DFT results

PBEsol gives the Ruddlesden-Popper form of Ca2TiO4 ((001) film at -2% biaxial strain, space group Pbca, the ideal Ruddlesden-Popper cell's axes a ≤ b, single domain at 0 K and fixed strain) (remark: the same calculation in r2SCAN+rVV10 missed its lab check) a large-signal out-of-plane permittivity over ±1 MV/cm of 19.9, an electric-field-induced polarisation normal to the film plane at 1 MV/cm of 1.68 μC cm⁻² and an electrostatic energy density stored at 1 MV/cm along the film normal of 0.84 J/cm³.

HSE06 gives the point defect P(i) in InP (charge +2, spin 1/2, about C3v symmetry, nucleus: In with 4 P at 2.54 to 2.63 Å, 3.42 Å from the atom with the most spin, mean of 3 alike) (remark: this charge is never the stable one; the isotropic part lacks core polarization) a Fermi contact hyperfine parameter a of ¹¹⁵In of 83.2 MHz and an axial component of the ¹¹⁵In hyperfine tensor, (A∥ − a_iso)/2 of 6.44 MHz.

scalar-relativistic LDA predicts that the selenium–bismuth neutral-atom pair in isolation (lowest electronic state found, classical scattering by the repulsive part of the potential, by centre-of-mass energy) (remark: not checked against measurements) has a σ_MT(E = 100 eV) of 5.24 Å², a σ_MT(E = 300 eV) of 3.38 Å², a σ_MT(E = 1000 eV) of 1.93 Å² and a σ_MT(E = 3000 eV) of 1.05 Å².

PBEsol gives polar orthorhombic Hf0.5Zr0.5O2 (space group 29) with cation-site Mg at 6.25% and compensating O vacancies on 3.12% of the O sublattice ((111) film at +2% biaxial strain, one quasi-random Hf15Zr15Mg2O62 cell, single domain, axis 1 the long one and 3 along the polarization as counted from fluorite) (remark: not checked against measurements) a C11 of 278 GPa, a C22 of 349 GPa, a C33 of 358 GPa, a C23 of 114 GPa, a C13 of 82 GPa and a C12 of 102 GPa.

PBEsol gives Mo substituting for Si at the coincidence interface of tetragonal MoSi2(110) with N-terminated WC-type TaN(0001) (one antisite atom per 0.71 nm², matched at 4:9 surface cells, rotated by 0.1°, TaN strained by 2.8% and 2.5%) (remark: the same calculation in r2SCAN missed its lab check; an idealized interface, with no sites tried inside the TaN; the fracture surfaces are metastable) a Rice–Wang change in the work of separation per antisite atom on the MoSi2 fracture surface (negative if embrittling) of -0.35 eV.

ωB97M-V//ωB97X-D3(BJ) predicts that gaseous HC3N (name: cyanoacetylene) has a cation relaxation energy (E_relaxed − E_neutral geometry) of -0.13 eV.

rev-vdW-DF2 predicts that Ta(CH3)2 on N-terminated ε-TaN(10-11) (remark: this method missed its lab check) has an E_form (ref. Ta(s), CH4(g), H2(g)) of 0.42 eV.

transition-state theory on optB88-vdW//r2SCAN+rVV10 (no better than guessing on published processes) gives the initial uptake of tricarbonyl(trimethylenemethane)ruthenium after the inhibitor aniline (100 Pa; a full layer wherever it stays) on bare Ru(0001) versus 4H-SiC(0001), with one OH on each top Si atom (precursor at 10 Pa) (remark: r2SCAN+rVV10 missed its lab check on sticking probabilities; first steps on ideal surfaces, not a film's selectivity; this approach missed its lab check on selectivity; uptake on Ru(0001) may be too high; uptake on hydroxylated SiC may be too high) a log10 of the uptake rate ratio, Ru(0001) versus hydroxyl-terminated SiC, 150 °C of 18.7, a log10 of the uptake rate ratio, Ru(0001) versus hydroxyl-terminated SiC, 250 °C of 15.8 and a log10 of the uptake rate ratio, Ru(0001) versus hydroxyl-terminated SiC, 350 °C of 13.9.

HSE06 gives the point defect Hf(i) in cubic diamond (C) (in the lowest form on its migration path) (remark: a rival form or path lies close; the same calculation in r2SCAN missed its lab check) a relaxation volume in charge state 0 of 26.1 Å3.

PBEsol ΔSCF on r2SCAN+rVV10 geometries gives a Cl atom (in AlCl2; bonded to Al; accepting 3 H bonds from N; one of 2 alike) of the adsorbed product of the step N-H* + AlCl3 → N-AlCl2* + HCl on AlN(10-10) surface with every topmost Al capped by one NH2 and every topmost N by one H (coverage 1.08 per nm²) (remark: not checked against measurements; the product may have lower forms) a Cl 2p3/2 binding energy minus that of Cl bonded to Al in gaseous AlCl3 of -2.93 eV.

rev-vdW-DF2 predicts that Al(CH3) adsorbed on Co(0001) has a net charge of the adsorbed species by Bader analysis of 0.98 e, a ΔΦ_ads at an area of 0.85 nm² per adsorbate of -0.45 eV and a largest harmonic frequency of the adsorbed species of 3020 cm^-1.

LAK ΔSCF on r2SCAN geometries predicts that an In atom (with a share of the trapped electrons; neighbours O at 2.09, 2.12 and 2.34 Å; nearest metal Zn at 2.95 Å; 3.65 Å from the defect) at interstitial H (charge -1; as a hydroxyl; nearest metals Zn at 2.7 Å, In at 2.7 Å, In at 2.8 Å, Zn at 2.8 Å and In at 3.0 Å) in amorphous In-Zn oxide (In:Zn = 1:1) (remark: not checked against measurements; a learned potential made the glass; it may ionize in a larger cell; metals trap two of the electrons, and in HSE06 such forms are almost never as stable as charge +1; includes a lasting rearrangement of the glass; without the cell's charged background, about 0.2 eV higher per unit of positive charge) has an In 3d binding energy relative to the average for indium in the defect-free film of -0.09 eV.